Calculated properties

Q: What does r2SCAN on PBEsol geometries give for Cl randomly substituted for Al in scandium trialuminide (Al3Sc) (space group Pm-3m, No. 221) (2.9 per 100 lattice sites, or 4% of the Al sites)?
A: The density of states at the Fermi level is 0.33 states/(eV atom).

Task: estimate the HSE06 ΔSCF on r2SCAN geometries result for an O atom (neighbours Ga at 1.96 Å (which has 5 O), Ga at 1.98 Å (5 O), In at 2.23 Å (5 O), In at 2.29 Å (5 O); 3.21 Å from the defect) at interstitial H (charge -1; as H on metal; nearest metals Ga at 1.8 Å, In at 2.1 Å, In at 2.4 Å, In at 3.3 Å and Ga at 3.5 Å) in In-Ga-O in the amorphous phase (In:Ga at. ratio 1:2) (remark: not checked against measurements; a learned potential made the glass; usually not the lowest form at this charge; includes a lasting rearrangement of the glass; without the cell's charged background, about 0.2 eV higher per unit of positive charge).
Answer: core-level O 1s binding-energy shift (relative to its element's mean in the defect-free film) -0.70 eV

Q: What does RPBE//rev-vdW-DF2 give for scission of surface-bound CH3OH into surface-bound CH3 and OH on Mo(321) predosed with F to 10.8 atoms/nm² (1.11 nm² cell) (remark: a structure isn't fully relaxed)?
A: The reverse activation barrier from the separately adsorbed products is 1.66 eV, the energy of the transition state relative to the gas-phase reactant is 1.26 eV and the energy of the transition state less that on the clean surface, both relative to the gas is 0.97 eV.

Q: What does RPBE//r2SCAN+rVV10 give for the ligand transfer F* + GaCl3 → Cl* + GaFCl2, which hands Cl to a top Al atom (originally bonded to 2 O and 2 F) on surface-fluorinated α-Al2O3(0001), 10.2 F nm⁻² (1.37 nm² cell) (remark: r2SCAN+rVV10 missed its lab check on barriers; a higher saddle may lie on the way; a more strongly bound state lies off this path; the starting site has a lower form)?
A: The overall barrier (largest rise from any state to a later one, desorption included) is 0.76 eV.

Q: What does rev-vdW-DF2 give for CH3CC on Al/Ni-terminated NiAl(110) in the presence of preadsorbed Al(CH3) (5.3 × 10¹⁴ cm⁻²) (0.94 nm² cell) (remark: this method missed its lab check on clean surfaces)?
A: The formation energy (against CH4(g) and H2(g)) is 3.69 eV and the change in adsorption energy from the clean surface (positive if weaker) is 0.16 eV.

Q: What does LAK on r2SCAN geometries give for SiGe (F-43m) at a substitutional Se doping level of 7.3×10²⁰ cm⁻³ (Si-site dopant fraction x = 3.12%) (ordered alloy, periodic array of neutral dopants, at the undoped r2SCAN lattice, site symmetry -43m, no spin-orbit coupling) (remark: not checked against measurements; its carriers are neither clearly free nor bound)?
A: The calculated mean energy of the impurity band in the gap (above the valence band edge) is 0.99 eV, the calculated bottom of the impurity band in the gap (above the valence band edge) is 0.53 eV, the calculated top of the impurity band in the gap (above the valence band edge) is 1.15 eV, the filling of the impurity band in the gap is 96 %, the share on Se of the impurity band in the gap is 13 % and the share on Se's neighbors of the impurity band in the gap is 45 %.

Q: What does r2SCAN meta-GGA give for a free-standing 0.82 nm diameter [10-10] nanowire of Ta2N (space group P-3m1) (21 atoms per repeat, as Ta14N7)?
A: The share of the bulk's bonds lost in the ideal cut (bonds of up to 2.61 Å) is 24 % and the share of undercoordinated atoms in the ideal cut is 57 %.

Q: What does r2SCAN+rVV10 give for the reaction InCl(g) → InCl* (adsorption of a growth species) on clean InP(110) (1.47 nm² cell)?
A: The change in the cell's outward dipole (with the molecule adsorbed, from the slab before adsorption) is 0.04 e Å.

Task: estimate the HSE06 on r2SCAN geometries result for an O atom (bonded to 2 In and 2 Zn; 3.87 Å from the defect) at interstitial H (charge +1; as a hydroxyl; nearest metals In at 2.6 Å, In at 2.7 Å, In at 2.8 Å, In at 2.9 Å and Ga at 3.1 Å) in amorphous In-Ga-Zn oxide (In:Ga:Zn = 4:2:3) (remark: such values missed their lab check; a learned potential made the glass).
Answer: quadrupole coupling C_Q of ¹⁷O 2.58 MHz

Task: estimate the r2SCAN+rVV10 result for the reaction SnH2* → Sn* + H2(g) (elimination from an adsorbed fragment; the group's H leaves with one of its own H atoms) bridging neighbouring atoms of two dimers in one row (Ge and Ge) on Ge(001) 2×1 surface without co-adsorbates (2.56 nm² cell) (remark: a state with two lone dangling bonds may have a lower, spin-polarized form; the surface rearranged as it relaxed).
Answer: zero-point correction to the reaction energy (to the separated products) -0.08 eV

Q: What does r2SCAN ΔSCF on HSE06 geometries give for an O atom (bonded to 1 Si at 1.59 Å and 1 Ga at 1.81 Å with an angle of 137°; 3.1 Å from the defect's centre; 1.1 Å into the amorphous SiO2 from the interface) at interstitial H (charge -1; 1.1 Å into the β-Ga2O3 from the interface) in a stack of amorphous SiO2 on (-201) β-Ga2O3 (remark: atoms' shifts narrowly missed their lab check; one small model of the interface; includes a wider rearrangement of the stack; a lower structure may be missing)?
A: The core-level O 1s binding-energy shift (relative to the same atom without the defect) is -2.23 eV.

Q: What does binary-encounter-Bethe (BEB) theory on Hartree-Fock orbitals with an ωB97M-V threshold give for gaseous SeOF (name: fluorooxoselenium) (remark: this method missed its lab check)?
A: The peak total electron-impact ionization cross section is 5.36 Å².